According to WC, Mg2ScSe3F (space group P-6m2) ((0001) in-plane biaxial strain of +3%, no out-of-plane cell relaxation) has a computed smallest direct gap of 1.604 eV.